Simulation summary

r2SCAN meta-GGA predicts that MgAl2Ta2O9(20-1) surface (Cc, no. 9) has a specific surface energy of 1.47 J/m². r2SCAN+rVV10 predicts that the (102) surface of chalcopyrite CdSiAs2 (I-42d) has a specific surface energy of 0.79 J/m². r2SCAN meta-GGA gives WFeSi(111) surface (F-43m, no. 216) (nonmagnetic calculation) (remark: may be polar) a specific surface energy of 2.96 J/m². r2SCAN meta-GGA predicts that the (110) surface of Sc3MnCo4Ru4Al4 (P-43m) has a specific surface energy of 2.06 J/m². r2SCAN meta-GGA gives MnFeSi2(410) surface (P2_1, no. 4) a specific surface energy of 1.95 J/m². r2SCAN meta-GGA predicts that vanadium dioxide(11-1) surface (P2_1/c, no. 14) has a specific surface energy of 0.66 J/m². r2SCAN+rVV10 predicts that ScAsTe3(100) surface (C2/m, no. 12) has a specific surface energy of 0.21 J/m². r2SCAN meta-GGA gives CoNiSi4(201) surface (P4/mmm, no. 123) (nonmagnetic calculation) a specific surface energy of 1.71 J/m². r2SCAN meta-GGA gives HgGa2SiAs4(121) surface (I-4, no. 82) a specific surface energy of 0.60 J/m². r2SCAN meta-GGA gives the (111) surface of CaFeH3 (Pm-3m) a specific surface energy of 1.11 J/m². r2SCAN meta-GGA gives Be2PdO3(203) surface (P4_2/mmc, no. 131) (remark: may be polar) a specific surface energy of 1.43 J/m². r2SCAN meta-GGA predicts that LuSb3O6(010) surface (Pc, no. 7) has a specific surface energy of 0.11 J/m². GGA-PBEsol gives Hf3BeB5(30-32) surface (P-62m, no. 189) a specific surface energy of 3.51 J/m². r2SCAN+rVV10 gives Sc2Ni2SnTe(100) surface (P-4m2, no. 115) (nonmagnetic calculation) (remark: may be polar) a specific surface energy of 1.67 J/m². r2SCAN+rVV10 predicts that Na3MgBiSe(021) surface (Cc, no. 9) has a specific surface energy of 0.35 J/m². r2SCAN meta-GGA predicts that ordered MnGe0.5Si0.5(102) surface (P2_1, no. 4) has a specific surface energy of 1.41 J/m².